Computed values

crystal  case  theory  remark  core-level F 1s binding energy (from the vacuum level of the adsorbate-free surface, calibrated to one measured line) [eV]
OH-terminated m-HfO2(001) (7.6 bridging OH nm⁻²)  F atom (bonded to Hf of the surface; accepting an H bond from O) of reacted F2 (split into 2 × F (on Hf)), coverage = 0.95/nm2  PBEsol ΔSCF on r²SCAN+rVV10 geometries  its lab check passed, but had no case like this; other products may be lower  689.34